Calculations on HfSbV in I4/mmm ((110)-plane biaxial strain: +0.5%) with PBEsol yield a volume of 18.9 Å3/atom.